First-principles data

At the GGA-PBEsol level, Pt2Sr (space group Fd-3m, cubic) shows a formation enthalpy of -0.83 eV atom⁻¹.